{"compound": "Nb2AuC", "space_group": "P63/mmc", "method": "DFT (r2SCAN)", "logarithmic mean energy of the phonons that couple in r2SCAN [meV]": 17.5, "London penetration depth without defects in r2SCAN [nm]": 46, "coherence length without defects in r2SCAN [nm]": 427, "spread of the superconducting gap over the Fermi surface in r2SCAN [%]": 25, "product of λ and the phonons' mean square energy in r2SCAN [meV²]": 446}